{"compound": "Heusler Co2TiSn", "space_group": "Fm-3m, cubic", "system": "pair: Sn Ti", "method": "PET-OMATPES, in a cluster expansion on structures that the potential relaxed and DFT didn't", "anti-site defect concentration at T = 1000 K (MLIP-trained CE) [%]": 0.0, "cluster-expansion ordering energy based on a machine-learned interatomic potential [meV/atom]": 171}
{"compound": "Ba3CaTb8Pd4O20", "space_group": "Pnc2, orthorhombic", "system": "pair: Ba Ca", "method": "PET-OMat, in a cluster expansion on structures that the potential relaxed and DFT didn't", "anti-site defect concentration at T = 1000 K (MLIP-trained CE) [%]": 72.5, "cluster-expansion ordering energy based on a machine-learned interatomic potential [meV/atom]": 1}